DFT results

Calculations on a shorted capacitor of tetragonal (P4mm) PbTiO3 (001) on SrO-ended SrRuO3(001) and under Au(001) (17 cation planes thick, ending in TiO2, cubic perovskite SrRuO3 and fcc Au strained to fit the film, abrupt single-domain model, polarized away from the top interface) with HSE06 band edges on the r2SCAN+rVV10 line-up (remark: this method missed its lab check; the top electrode is strained by up to 5.7%; sensitive to the k-mesh; carriers spilled into the film in r2SCAN+rVV10, so barriers and fields reflect a pinned band edge, not the interface) yield an n-type Schottky barrier with polarisation pointing away from the interface of 1.40 eV, an electron Schottky barrier height with polarization pointing toward the interface of 0.13 eV, a φ_Bp at the interface where P points from the electrode into the film of 1.46 eV and a φ_Bp at the interface where P points from the film into the electrode of 2.72 eV.
Calculations on a short-circuited metal-insulator-metal stack (metal: Pt(111), insulator: wurtzite Al₀.₆₇Sc₀.₃₃N(0001)) (8-cation-plane film, zigzag-chain ordered alloy, fcc Pt electrodes strained in-plane to match the film, sharp interfaces, single domain, Nb monolayer in place of the interfacial Pt plane of the top electrode, P directed toward the top interface) with TASK on r2SCAN+rVV10 geometries (remark: the same calculation in HSE06 missed its lab check; an electrode reconstructed) yield an n-type Schottky barrier with polarisation pointing away from the interface of 2.32 eV, an electron Schottky barrier height with polarization pointing toward the interface of 2.05 eV, a φ_Bp at the interface where P points from the electrode into the film of 1.59 eV and a φ_Bp at the interface where P points from the film into the electrode of 1.85 eV.
Calculations on a short-circuited TiN(111)/Hf₀.₅Zr₀.₅O₂(001)/TiN(111) capacitor with a polar Pca2_1 film and Ti-terminated electrodes (8 cation planes thick, ordered alloy, rock-salt TiN strained to fit the film, single domain, polarization counted from cubic fluorite, with Sn in place of all the outermost cations at its top interface, polarized toward the top interface) with spin-polarized r2SCAN+rVV10 on geometries relaxed without spin (remark: the same calculation in HSE06 missed its lab check; an interface reacted) yield an n-type Schottky barrier with polarisation pointing away from the interface of 1.01 eV, an electron Schottky barrier height with polarization pointing toward the interface of 1.77 eV, a φ_Bp at the interface where P points from the electrode into the film of 3.64 eV and a φ_Bp at the interface where P points from the film into the electrode of 2.88 eV.
Calculations on a shorted capacitor of polar (Pca21) Hf0.5Zr0.5O2 (001) between W(110) electrodes (8 cation planes thick, ordered alloy, bcc W strained to fit the film, abrupt single-domain model, polarization counted from cubic fluorite, with Sr in place of all the outermost cations and 1 O removed for each outermost cation at its top interface, polarized away from the top interface) with PBEsol on r2SCAN+rVV10 geometries (remark: the same calculation in HSE06 missed its lab check) yield an n-type Schottky barrier with polarisation pointing away from the interface of 0.84 eV, an electron Schottky barrier height with polarization pointing toward the interface of 1.79 eV, a φ_Bp at the interface where P points from the electrode into the film of 3.21 eV and a φ_Bp at the interface where P points from the film into the electrode of 2.26 eV.
Calculations on a short-circuited IrO₂(100)/Hf₀.₅Zr₀.₅O₂(001)/IrO₂(100) capacitor with a polar Pca2_1 film and O-terminated electrodes (8 cation planes thick, ordered alloy, rutile IrO2 strained to fit the film, abrupt single-domain model, polarization counted from cubic fluorite, with 1/2 O added and 1/2 H added for each outermost cation at its top interface, polarized away from the top interface) with LDA on r2SCAN+rVV10 geometries (remark: the same calculation in HSE06 missed its lab check) yield an n-type Schottky barrier with polarisation pointing away from the interface of 3.26 eV, an electron Schottky barrier height with polarization pointing toward the interface of 1.23 eV, a φ_Bp at the interface where P points from the electrode into the film of 0.73 eV and a φ_Bp at the interface where P points from the film into the electrode of 2.77 eV.
Calculations on a ferroelectric Pca2_1 ZrO₂(111) film sandwiched between Ru(0001) electrodes under short-circuit conditions (6 cation planes thick, hcp Ru strained to fit the film, abrupt single-domain model, polarization counted from cubic fluorite, with 1/2 H added for each outermost cation at its top interface, polarized away from the top interface) with RPBE on r2SCAN+rVV10 geometries (remark: the same calculation in HSE06 missed its lab check) yield an n-type Schottky barrier with polarisation pointing away from the interface of 1.52 eV, an electron Schottky barrier height with polarization pointing toward the interface of 1.65 eV, a φ_Bp at the interface where P points from the electrode into the film of 2.39 eV and a φ_Bp at the interface where P points from the film into the electrode of 2.26 eV.
Calculations on a metal–ferroelectric–metal stack (P4mm KNbO₃ (001) film, RuAl (001) electrodes with Ru termination, short-circuited) (16-cation-plane film, NbO₂-terminated at the bottom and KO-terminated at the top, RuAl (CsCl type) strained to the film in-plane lattice, sharp interfaces, single domain, polarization down, away from the top electrode) with HSE06 band edges on the r2SCAN+rVV10 line-up (remark: this method missed its lab check; the electrode is strained by up to 5.8%; sensitive to the k-mesh; carriers spilled into the film in r2SCAN+rVV10, so barriers and fields reflect a pinned band edge, not the interface) yield an n-type Schottky barrier with polarisation pointing away from the interface of 0.36 eV, an electron Schottky barrier height with polarization pointing toward the interface of -0.16 eV, a φ_Bp at the interface where P points from the electrode into the film of 2.55 eV and a φ_Bp at the interface where P points from the film into the electrode of 3.07 eV.
Calculations on a short-circuited capacitor of tetragonal P4mm PbTiO₃ (001) between a SrO-terminated SrRuO₃(001) bottom electrode and a Pd(001) top electrode (film of 17 cation planes, TiO₂-terminated on both sides, cubic SrRuO₃ perovskite and fcc palladium adopting the film's in-plane lattice, abrupt single-domain model, polarized away from the top interface) with LDA on r2SCAN+rVV10 geometries (remark: the same calculation in HSE06 missed its lab check; carriers spilled into the film in r2SCAN+rVV10, so barriers and fields reflect a pinned band edge, not the interface) yield an n-type Schottky barrier with polarisation pointing away from the interface of 0.74 eV, an electron Schottky barrier height with polarization pointing toward the interface of -0.35 eV, a φ_Bp at the interface where P points from the electrode into the film of 0.84 eV and a φ_Bp at the interface where P points from the film into the electrode of 1.93 eV.